Q: What does r²SCAN give for hexagonal TiCrAlC in P63mc?
A: The bulk modulus is 137 GPa.